DFT results

crystal & space group & method & density [g/cm³] & energy above competing phases [meV/atom] \\
\hline
Sr₂AsBr & R3̄m, No. 166 & r²SCAN & 4.12 & -39 \\